[MPB, on r2SCAN with the gap of HSE06] ordered Ga₀.₂Al₀.₈Sb in No. 82: minimum waveguide pitch (two guides, λ = 1310 nm) = 902 nm
[MPB, on r2SCAN+rVV10 with the gap of HSE06] K₂Cu₂TiS₄ in No. 132: minimum waveguide pitch (two guides, λ = 1310 nm) = 1498 nm
[MPB, on r2SCAN+rVV10 with the gap of HSE06] Rb₂Cu₂TiTe₄ in No. 132: minimum waveguide pitch (two guides, λ = 1310 nm) = 1179 nm
[MPB, on r2SCAN with the gap of HSE06] ScIrS₃ in No. 62: minimum waveguide pitch (two guides, λ = 1310 nm) = 809 nm
[MPB, on r2SCAN+rVV10 with the gap of HSE06] Rb₂Cu₂TiSe₄ in No. 132: minimum waveguide pitch (two guides, λ = 1310 nm) = 1398 nm
[MPB, on r2SCAN with the gap of HSE06] Sc₄Sb₄SeS₁₁ in No. 1, gap: HSE06, wavelength: 1310, height: 262: minimum waveguide pitch (two guides, λ = 1310 nm) = 1004 nm
[MPB, on r2SCAN with the gap of HSE06] Li₃YAs₂ in No. 164: minimum waveguide pitch (two guides, λ = 1310 nm) = 909 nm
[MPB, on r2SCAN with the gap of HSE06] GaAl₄Sb₄As in No. 82: minimum waveguide pitch (two guides, λ = 1310 nm) = 921 nm
[MPB, on r2SCAN with the gap of HSE06] YSb₃Se₆ in No. 14, gap: HSE06, wavelength: 1310, height: 262: minimum waveguide pitch (two guides, λ = 1310 nm) = 880 nm
[MPB, on r2SCAN with the gap of HSE06] wurtzite-stannite Cu₂MgSiSe₄: minimum waveguide pitch (two guides, λ = 1310 nm) = 1332 nm
[MPB, on r2SCAN with the gap of HSE06] InGaAl₅Sb₅As₂ in No. 1: minimum waveguide pitch (two guides, λ = 1310 nm) = 901 nm